α-Ga2O3 (R-3c), Y on Ga's site, neutral, 1e20 defects/cm³, averaged over directions / HSE06 (partly with r2SCAN force constants) + T-matrix and Boltzmann transport (remark: the same calculation in r2SCAN missed its lab check) / loss of lattice thermal conductivity (LTC) at 300 K: 10 % / additional thermal resistivity at 300 K: 7.8 m K/kW
wurtzite AlN, Oᵢ defect, charge state -2, free-carrier scattering neglected, defect concentration 1 × 10²⁰ cm⁻³, directionally averaged / r2SCAN + T-matrix and Boltzmann transport (remark: this method missed its lab check on dopants that give free carriers; the defect's scattering is probably a little low) / loss of lattice thermal conductivity (LTC) at 300 K: 66 % / additional thermal resistivity at 300 K: 5.5 m K/kW
zinc-blende GaP, Mo_{Ga} defect, 1×10²⁰ cm⁻³ of defects in the -1 charge state, neglecting phonon-carrier scattering / PBEsol (partly with r2SCAN force constants) + T-matrix and Boltzmann transport (remark: the same calculation in r2SCAN missed its lab check on dopants that give free carriers; the defect's scattering is probably a little low; from a small supercell, whose images affect the defect strongly) / loss of lattice thermal conductivity (LTC) at 300 K: 32 % / additional thermal resistivity at 300 K: 4.8 m K/kW
β-Si3N4 (P63/m), P on Si's site, charge -1, P relaxed off the site, like an interstitial beside a vacancy, no free-carrier scattering, 1e20 defects/cm³, averaged over directions / PBEsol (partly with r2SCAN force constants) + T-matrix and Boltzmann transport (remark: the same calculation in r2SCAN missed its lab check on dopants that give free carriers; the defect's scattering is probably a little low; this method makes the pure crystal's conductivity far too high; a defect's relative effect may be much too large) / loss of lattice thermal conductivity (LTC) at 300 K: 43 %